First-principles data

Si-N bond breaking in silicon nitride (modeled by the cluster Si(NHSiH3)(NH2)2-NHSiH3) by an aqueous etchant of HF plus HCl, 3 more waters included explicitly, 1 mol dm⁻³ etchant with its components already associated, proceeds associatively by ωB97M-V/SMD//B3LYP-D4 (remark: this method missed its lab check) -> G(reactant complex) − G(separated reactants) at 25 °C -34.5 kJ mol⁻¹, Gibbs free energy of the first transition state (Si-F bond formation) relative to the separated reactants at 25 °C -19.1 kJ mol⁻¹, relative Gibbs energy of intermediate 1 (adduct, 25 °C, separated reactants = 0) -114.0 kJ mol⁻¹, Gibbs free energy of TS2 (Si–O bond formation) relative to the separated reactants at 25 °C -69.3 kJ mol⁻¹, second-intermediate free energy referenced to the free reactants (adduct, 25 °C) -71.0 kJ mol⁻¹, ΔG(TS3, 2 H transfers) vs. separated reactants at 25 °C -57.6 kJ mol⁻¹
aqueous-phase Si–N bond scission by F⁻/NH4⁺ in the SiN_x model cluster Si(NHSiH3)(OH)2-NHSiH3, 3 more waters included explicitly, 1 mol dm⁻³ etchant with its components already associated, proceeds associatively by r²SCAN-D4/SMD//B3LYP-D4 (remark: this method missed its lab check) -> G(reactant complex) − G(separated reactants) at 25 °C 11.5 kJ mol⁻¹, Gibbs free energy of the first transition state (Si-F bond formation) relative to the separated reactants at 25 °C 40.4 kJ mol⁻¹, relative Gibbs energy of intermediate 1 (adduct, 25 °C, separated reactants = 0) 23.8 kJ mol⁻¹, Gibbs energy ΔG of transition state 2 (transfer of hydrogen) relative to the infinitely separated reactants at 25 °C 31.5 kJ mol⁻¹, second-intermediate free energy referenced to the free reactants (adduct, 25 °C) 17.5 kJ mol⁻¹, G(TS3, Si-N breaking) − ΣG(isolated reactants) at 25 °C 20.8 kJ mol⁻¹
aqueous oxidation of the Si-Si bond of SiH(OH)-SiH2 in the ring SiH(OH)(SiH2)3 (a cluster model of amorphous silicon) by H2O2, reactants plus 3 explicit H2O, etchant conc. 1 M, multistep oxidative route by ωB97M-V/SMD//B3LYP-D4 (remark: this method missed its lab check) -> G(reactant complex) − G(separated reactants) at 25 °C 25.4 kJ mol⁻¹, relative Gibbs energy of the intermediate adduct (25 °C, separated reactants taken as zero) 62.6 kJ mol⁻¹, ΔG‡ of TS2 measured from the separated reactants at 25 °C (Si–O formation with Si–Si and O–O scission and 4 H transfers) 79.8 kJ mol⁻¹, ΔG of the product complex vs. separated reactants (25 °C) -536.3 kJ mol⁻¹
the aqueous cleavage of the Si-Br bond of Si(SiH3)3-Br (a cluster model of silicon after a halogen's etch) by F⁻, 2 further explicit waters, etchant at 1 mol/L, associative path by PBE0-D3(BJ)/SMD//B3LYP-D4 (remark: this method missed its lab check) -> G(reactant complex) − G(separated reactants) at 25 °C 32.8 kJ mol⁻¹, relative Gibbs energy of the intermediate adduct (25 °C, separated reactants taken as zero) -37.4 kJ mol⁻¹, ΔG of the product complex vs. separated reactants (25 °C) -47.5 kJ mol⁻¹